{"formula": "monoclinic hafnia", "sg": "P21/c", "case": "Ta_Hf-N_O complex, charge -1, spin 1/2, on the O site with 4 Hf at a mean 2.20 Å, about C1 symmetry, nucleus: Hf with 6 O at 2.06 to 2.26 Å and 1 N at 2.11 Å, 3.48 Å from the atom with the most spin", "xc": "r2SCAN on HSE06 geometries", "remark": "hardly checked against measurements for such a metal; the isotropic part lacks core polarization", "A_iso(¹⁷⁷Hf) [MHz]": 16.9, "axial part (A∥ − A_iso)/2 of the ¹⁷⁷Hf hyperfine tensor [MHz]": -0.56}